DFT results

Within DFT (LDA), ordered Ta0.5Nb0.5N (Pmm2) is found to have a density of states N(E) averaged over approximately E_F ± 0.4 eV of 0.098 states/eV per atom. zinc-blende gallium mononitride (F-43m) was studied in DFT-PBE, where its calculated smallest direct gap equals 1.544 eV. As measured, it has a band gap of 3.3 eV (cubic). Within SCAN, Hf2ZrVO8 (Cmmm) (ε_biax = -2.4% in the (001) plane) is found to have a largest atomic spin magnetic moment of 0.980 μB. Ba2Si3Ge (Imm2) (+3% uniaxial strain along [010]) was studied in DFT (r2SCAN), where its density of states N(E) averaged over approximately E_F ± 0.2 eV equals 0.307 states/eV per atom. Within PET-OMAD-S (machine-learned potential), HfTi3Si3Ge (Pm) is found to have a bulk modulus B_0 of 140 GPa. TlSbPBr (R3m) was studied in DFT-PBE, where its density of states N(E) averaged over approximately E_F ± 0.2 eV equals 0.122 states/eV per atom. Within DFT-PBE, La2TiGaO6 (R-3) is found to have a magnetic moment per atom of 0.10 Bohr magnetons per atom. InGa3Te2Se2 (P3m1) (ε_biax = -2.4% in the (0001) plane) was studied in PBE+D3(BJ), where its a equals 3.896 Å, its c-axis length equals 16.71 Å, its calculated density equals 5.570 g/cm3, its mean nearest-neighbour distance equals 2.565 Å, its smallest first-neighbour distance of indium equals 2.605 Å and its longest In bond length in the first coordination shell equals 2.632 Å. Within WC, Cd2MgS3 (P3m1) is found to have a directional harmonic mean hole mass ⟨1/m_h*⟩⁻¹ of 0.387 m₀. ZrTa2NbN4 (Cmmm) (at a pressure of 3 GPa) was studied in PW91, where its density of states N(E) averaged over approximately E_F ± 0.2 eV equals 0.383 states/eV per atom. Within DFT (LDA), Pb3C2Ge (P3m1) is found to have an atomic volume of 22.5 A^3/atom. In2Ga2SSe3 (P3m1) (+1.5% biaxial strain in the (0001) plane) was studied in PET-OMat-S+D3(BJ) (machine-learned potential) (remark: without LO-TO splitting), where its ω_max(Γ) equals 279 cm-1. Ba2Co6P5 (I4/mmm) was studied in DFT-PBE, where its atomic volume equals 16.2 A^3/atom. antifluorite sodium monoxide (+1.5% [001]/[110] shear strain) was studied in MACE-MPA-0 (machine-learned potential), where its strain energy per atom equals 0.206 meV per atom and its shear component of the stress tensor equals 0.303 GPa. Within DFT (LDA), NaTaSe3 (R3c) (remark: doubtful) is found to have a conduction-band effective mass of 0.45 m₀. Within DFT-PBE, rock-salt indium mononitride (Fm-3m) (remark: doubtful) is found to have a density of states N(E) averaged over approximately E_F ± 0.2 eV of 0.013 states/eV per atom.